Computed values

At the DFT (r2SCAN) level, Zn$_2$AsCl in No. 122 shows a volume per atom of 23.3 Å³/atom.

At the DFT (r2SCAN) level, Co2NiPd8 in C2/m shows a μ_0M_s of 0.59 T and a spin polarization of the density of states at the Fermi level of -69 %.

According to DFT (r2SCAN), Mg2IrH5 in I4mm has a m$_e$* in the ab plane of 0.63 m_0 and an electron effective mass m$_e$* along the c direction of 0.41 m_0.

At the DFT (r2SCAN) level, YNi$_9$Si$_3$ in No. 12 shows an intraband plasma frequency of 3.07 eV, an rms Fermi velocity ⟨v_F²⟩^(1/2) of 2.60 ×10⁵ m/s, an electrical resistivity times electron MFP of 15.2 ×10⁻¹⁶ Ω m², a minimum plasma frequency of 2.75 eV, a ħω_p (max) of 3.27 eV and a product of resistivity and electron mean free path along the most favourable axis of 13.2 ×10⁻¹⁶ Ω m².

At the r²SCAN+U level, MgMn2(PO4)2F2 in P1 shows an electron band mass of 6.00 m_0.

According to DFT (r2SCAN), Nd$_4$Al$_2$O$_9$ in No. 14 has an energy separation between the two highest valence bands of 0.00 eV.

At the DFT (r2SCAN) level, YNi6Sn6 in Immm shows an orbital-resolved DOS at E$_F$ for Y 4d (eV⁻¹ per Y atom) of 0.54, an orbital-resolved DOS at E$_F$ for Ni 3d (eV⁻¹ per Ni atom) of 0.49, an orbital-resolved DOS at E$_F$ for Sn 5s (eV⁻¹ per Sn atom) of 0.032 and an orbital-resolved DOS at E$_F$ for Sn 5p (eV⁻¹ per Sn atom) of 0.19.

At the DFT (r2SCAN) level, Y$_4$Ag$_3$In in No. 166 shows a n(In 5p) per atom summed over filled states of 2.7 and an occupied In 5p band centre relative to E$_F$ of -1.91 eV.

At the r²SCAN+SOC level, Na$_3$PO$_2$S$_2$ in No. 61 shows a spin splitting of the valence band of 0.00 meV, a VB spin-splitting coefficient α of 0.00 eV Å, a conduction-electron spin splitting of 0.00 meV and a conduction-band spin-splitting constant α of 0.00 eV Å.

At the DFT (r2SCAN) level, LaIrSi$_2$ in No. 166 shows an interband contribution to ε$_2$ at 3 eV of 11 and an interband contribution to ε$_2$ at 5 eV of 8.4.

At the r²SCAN shifted to the HSE06 gap level, Ba$_2$MgF$_6$ in No. 139 shows a direct optical absorption onset E$_{onset}$ at 1 μm⁻¹ of 9.37 eV, a computed absorption threshold measured from the band-gap energy of 0.37 eV, a direct optical absorption onset E$_{onset}$ at 10 μm⁻¹ of 10.28 eV, a direct absorption coefficient at 589 nm of 0.00 per μm and an ideal solar cell efficiency η (thickness L = 0.5 μm, direct absorption) of 0.0 %.

At the DFT (r2SCAN) level, Sc$_6$AgTe$_2$ in No. 189 (remark: metallic, and in good metals electrons carry most of the heat) shows a Pugh's ductility index (B/G) of 1.76, a v$_l$ of 5.06 km/s, a transverse wave speed c$_T$ of 2.88 km/s, an average sound velocity of 3.20 km/s, a Debye temp. of 337 K and a κ$_L$,min of 0.75 W m⁻¹ K⁻¹.

According to DFT (r2SCAN), Sr$_5$Pd$_2$Ga in No. 140 has a mean net atomic charge of Sr from Bader analysis of 1.19 e, a mean net atomic charge of Pd from Bader analysis of -1.73 e and a mean net atomic charge of Ga from Bader analysis of -2.48 e.

According to DFT (r2SCAN), CuZn$_2$ in No. 63 has a R(450 nm) of 59 %, a R(550 nm) of 34 %, a R(633 nm) of 80 % and a R(650 nm) of 82 %.

At the DFT (r2SCAN) level, Sr$_3$In$_3$Ga$_8$ in No. 71 shows an interband contribution to ε$_2$ at 3 eV of 16 and an interband contribution to ε$_2$ at 5 eV of 4.0.

At the DFT (r2SCAN) level, ordered Mg$_{0.5}$Zn$_{2.5}$Ti$_2$ in No. 123 shows an interband contribution to ε$_2$ at 3 eV of 16 and an interband contribution to ε$_2$ at 5 eV of 6.9.